DFT-PBEsol run on Al1 In3 N6 Sc2 (P31m) finished: mean long-wavelength refractive index = 2.581
PBEsol+DMFT run on Fe1 Mn2 O9 Sr3 (P3m1) finished: largest long-lived d-shell local moment in the paramagnetic state = 3.536 μ_B, max. instantaneous d moment = 3.719 μ_B
DFT-PBEsol run on (112̄0) Mg1 N1 Sc2 surface (P6₃/mmc), 4.8 Å thick finished: work function φ = 3.17 eV
DFT-PBEsol run on Hf6VZn5 (Cmmm) finished: lattice parameter along the a axis = 4.635 Å, unit cell dimension b = 13.87 Å, unit cell dimension c = 6.479 Å, ρ_calc = 11.55 g/cm³, average nearest-neighbor distance ⟨dNN⟩ = 2.796 Å, shortest nearest-neighbor distance = 2.776 Å
DFT-PBEsol run on S6 Sc5 Y1 (C2/m), point defect Nᵢ⁰, supercell of 36 atoms finished: density of electronic states g(E) within roughly 0.4 eV on either side of the Fermi level = 0.460 states/eV per atom
optB88-vdW run on Ag2 Cd1 S3 Si1 Te1 (Cm) finished: electron effective mass m* = 0.15 m0
HSEsol run on (112̄0) Hf₂AlC MAX phase surface (P6₃/mmc), 8.1 Å thick (remark: doubtful: it includes the strain energy of another functional's geometry) finished: surface energy per unit area = 2.64 J/m^2
BEEF-vdW run on Sb2TeSe2 (C2/m) (remark: doubtful: the gap is so narrow that the bands may be inverted) finished: hole effective mass (harmonic mean over directions) = 0.326 m0
DFT-PBEsol run on CaPd3S4 (Pm-3n), P substituting for S, 1 in 16 (remark: doubtful: the moment doesn't fit the electron count, so bands are partly filled on this k-mesh) finished: M_tot per cell = 0.778 μ_B, maximum local spin moment = 0.256 μ_B
DFT-PBEsol run on Sn3SiSeO7 (C2) finished: formation enthalpy = -1.48 eV/atom
hybrid DFT (HSE06) run on TlMnAlF6 (P312), O substituting for F, 1 in 18 finished: ΔE_sub = 2.58 eV
DFT (LDA) run on CoPdNi3 (R3m) finished: magnetization M = 0.77 μB/atom
SevenNet-0 (machine-learned potential) run on Ag1 Cu3 Zn4 (R3̄m) finished: B0 = 100 GPa
PBEsol+D3 run on (010) As4 Ga4 In1 P1 surface (Imm2), 4.0 Å thick finished: E_vac − E_VBM = 5.04 eV
r2SCAN+SOC run on Ca3PtAl3Sn2 (P-62m), (10-10) surface, 12.5 Å film finished: work function φ = 3.29 eV
r2SCAN+SOC run on (101) Cr2 La1 P2 surface (I4/mmm), 7.1 Å thick finished: density of electronic states g(E) within roughly 0.2 eV on either side of the Fermi level = 0.651 states/eV per atom, maximum local spin moment = 3.173 μ_B, maximum on-site orbital magnetic moment (absolute value) = 0.015 μ_B